Q: What does r2SCAN give for trigonal Cu3IBr2 (#164) (remark: without LO-TO splitting)?
A: The highest zone-center phonon is 136 cm-1.

Task: estimate the SevenNet-0 (machine-learned potential) result for trigonal ordered Sn0.25Si0.25Ge0.5 (#156) (P3m1 ordering, 17% unlike pairs).
Answer: volume 25.6 Å³/atom